According to hybrid DFT (HSE06), InGa3AsSb3 [R3m] (-1.5% biaxial strain in the (0001) plane) has an average volume per atom of 28 Å3/atom.

At the DFT (PBEsol) level, monoclinic Mg2Zn4Sb3As [Cm] shows an average volume per atom of 22 Å3/atom.

At the DFT (PBEsol) level, tetragonal Hf5Co [P4/mmm] shows an average volume per atom of 19 Å3/atom.

At the HSE06+D3(BJ) level, Zr3S5Se [Cm] shows an average volume per atom of 22 Å3/atom.

According to hybrid DFT (HSE06), Pb3Ge5 [Amm2] (+1.5% biaxial strain in the (010) plane) has an average volume per atom of 30 Å3/atom.

According to PET-OMat-S (machine-learned potential), tetragonal Sc2PN [P4/mmm] has an average volume per atom of 15 Å3/atom.

According to PET-OMat-S (machine-learned potential), tetragonal MgRhCu2 [P4/mmm] has an average volume per atom of 14 Å3/atom.

At the DFT (r2SCAN) level, tetragonal TiNbN2 [I4_1/amd] shows an average volume per atom of 10 Å3/atom.

At the BEEF-vdW level, La2TlTe [Cmcm] shows an average volume per atom of 35 Å3/atom.

At the r²SCAN+D3(BJ) level, Nb3WO8 [R3m] shows an average volume per atom of 12 Å3/atom.

At the r²SCAN+D3(BJ) level, tetragonal Au2BrI [P4_2cm] shows an average volume per atom of 30 Å3/atom.

At the hybrid DFT (HSE06) level, monoclinic Si2S3O [C2] (ε_biax = +2% in the (010) plane) shows an average volume per atom of 22 Å3/atom.